First-principles data

## B–N bond cleavage in B(NH2)(OH)–NHB(NH2)2 (cluster model of BN) by aqueous HF, 3 further explicit waters, etchant at 1 mol/L, associative path
ωB97M-V/SMD//B3LYP-D4 results
remark: this method missed its lab check; probably overstates the barrier, as another protonated group would leave first
Gibbs free energy barrier at 25 °C (largest rise from the reactants or any preceding minimum): 38.6 kJ/mol
log₁₀(k_TST/s⁻¹) per bond (25 °C, [etchant] = 1 M): 6.0